Simulation summary

When B2FeNi (100) (space group I-4m2) (t_film = 7.4 Å) is calculated with DFT-PBE, the average nearest-neighbor distance is 1.927 Å, the slab thickness d between the centres of the outermost atoms is 5.921 Å and the minimum interatomic distance is 1.737 Å.
We ran DFT-PBEsol on CuLaOSe (100) (space group P4/nmm) (t_film = 8.0 Å) and found that its average nearest-neighbor distance is 2.322 Å, its slab thickness d between the centres of the outermost atoms is 6.172 Å and its minimum interatomic distance is 2.245 Å.
We ran rev-vdW-DF2 on a sheet of SnGe3Se4 (space group P21/m) (1 layer) and found that its average nearest-neighbor distance is 2.581 Å, its out-of-plane distance between the outermost atoms is 2.785 Å, its a is 4.022 Å and its lattice parameter b is 8.602 Å.
We ran rev-vdW-DF2 on a nanosheet of As3Cl3Mn2P2 (space group P31m) (number of layers: 1) and found that its average nearest-neighbor distance is 2.398 Å, its out-of-plane distance between the outermost atoms is 4.171 Å and its a is 6.511 Å.
We ran DFT-PBEsol on the (10-11) surface of GeSb2Te4 (space group R-3m) (7.3 Å film) and found that its average nearest-neighbor distance is 2.819 Å, its slab thickness d between the centres of the outermost atoms is 7.389 Å and its minimum interatomic distance is 2.709 Å.
When F4KY (11-20) (space group R-3m) (t_film = 4.0 Å) is calculated with DFT-PBEsol, the average nearest-neighbor distance is 2.207 Å, the slab thickness d between the centres of the outermost atoms is 2.566 Å and the minimum interatomic distance is 2.114 Å.
We ran DFT-PBE on As5Ga6P (010) (space group Cm) (t_film = 18.2 Å) and found that its average nearest-neighbor distance is 2.439 Å, its slab thickness d between the centres of the outermost atoms is 16.66 Å and its minimum interatomic distance is 2.370 Å.
When wurtzite InSb (10-10) (t_film = 8.1 Å) is calculated with DFT-PBE, the average nearest-neighbor distance is 2.825 Å, the slab thickness d between the centres of the outermost atoms is 6.073 Å and the minimum interatomic distance is 2.788 Å.
When CuPt-ordered GaInSb2 (11-20) (t_film = 8.9 Å) is calculated with DFT (LDA), the average nearest-neighbor distance is 2.655 Å, the slab thickness d between the centres of the outermost atoms is 7.540 Å and the minimum interatomic distance is 2.604 Å.
We ran DFT-PBEsol on a (110)-oriented film of CuPtZr2 (thickness ≈ 9 Å, Ag substituted for the outermost Cu) and found that its average nearest-neighbor distance is 2.769 Å, its out-of-plane distance between the outermost atoms is 7.393 Å and its nearest-neighbour separation between a substitutional atom and the host film is 2.857 Å.
We ran DFT-PBE on B4IrMn (110) (space group Pmm2) (t_film = 4.8 Å) (remark: doubtful) and found that its average nearest-neighbor distance is 1.806 Å, its slab thickness d between the centres of the outermost atoms is 3.072 Å and its minimum interatomic distance is 1.651 Å.
When the (11-20) surface of GaAl4As3Sb2 (space group R3m) (8.4 Å film) is calculated with DFT-PBE, the average nearest-neighbor distance is 2.510 Å, the slab thickness d between the centres of the outermost atoms is 7.329 Å and the minimum interatomic distance is 2.451 Å.
We ran DFT-PBE on Au2KRb (110) (space group Fm-3m) (t_film = 11.6 Å) and found that its average nearest-neighbor distance is 3.474 Å, its slab thickness d between the centres of the outermost atoms is 9.042 Å and its minimum interatomic distance is 3.414 Å.
When WC-type NNb (11-20) (t_film = 7.3 Å) is calculated with DFT-r2SCAN, the average nearest-neighbor distance is 2.144 Å, the slab thickness d between the centres of the outermost atoms is 5.721 Å and the minimum interatomic distance is 2.053 Å.
When CGeSi2 (11-20) (space group R3m) (t_film = 5.2 Å) is calculated with DFT-PBE, the average nearest-neighbor distance is 2.007 Å, the slab thickness d between the centres of the outermost atoms is 4.783 Å and the minimum interatomic distance is 1.811 Å.
We ran DFT-PBEsol on Cd2MgO3 (11-20) (space group P3m1) (t_film = 6.9 Å) and found that its average nearest-neighbor distance is 2.023 Å, its slab thickness d between the centres of the outermost atoms is 5.519 Å and its minimum interatomic distance is 1.883 Å.
We ran DFT-PBE on orthorhombic perovskite Br3CsPb (010) (t_film = 9.3 Å) and found that its average nearest-neighbor distance is 3.004 Å, its slab thickness d between the centres of the outermost atoms is 7.489 Å and its minimum interatomic distance is 2.806 Å.
We ran DFT-PBEsol on NiSe (11-20) (space group R3m) (t_film = 9.8 Å) and found that its average nearest-neighbor distance is 2.318 Å, its slab thickness d between the centres of the outermost atoms is 8.428 Å and its minimum interatomic distance is 2.295 Å.
We ran DFT-PBE on the (010) surface of TiW (space group Cmmm) (11.4 Å film) and found that its average nearest-neighbor distance is 2.703 Å, its slab thickness d between the centres of the outermost atoms is 9.241 Å and its minimum interatomic distance is 2.636 Å.
We ran DFT-PBEsol on CoFe3 (110) (space group P4/mmm) (t_film = 5.9 Å) and found that its average nearest-neighbor distance is 2.393 Å, its slab thickness d between the centres of the outermost atoms is 3.986 Å and its minimum interatomic distance is 2.355 Å.
When the (11-20) surface of ferroelectric LiNbO3 (space group R3c) (5.1 Å film) is calculated with DFT-r2SCAN, the average nearest-neighbor distance is 1.853 Å, the slab thickness d between the centres of the outermost atoms is 4.790 Å and the minimum interatomic distance is 1.783 Å.
When the (001) surface of CoSbS (space group Pbca) (11.5 Å film) is calculated with DFT-PBEsol, the average nearest-neighbor distance is 2.246 Å, the slab thickness d between the centres of the outermost atoms is 9.729 Å and the minimum interatomic distance is 2.047 Å.
When the (001) surface of YGe3 (space group Cmcm) (5.8 Å film) is calculated with DFT-r2SCAN, the average nearest-neighbor distance is 2.604 Å, the slab thickness d between the centres of the outermost atoms is 4.137 Å and the minimum interatomic distance is 2.444 Å.
We ran DFT-PBEsol on theta-Al2O3 (110) (t_film = 5.7 Å) and found that its average nearest-neighbor distance is 1.790 Å, its slab thickness d between the centres of the outermost atoms is 5.150 Å and its minimum interatomic distance is 1.711 Å.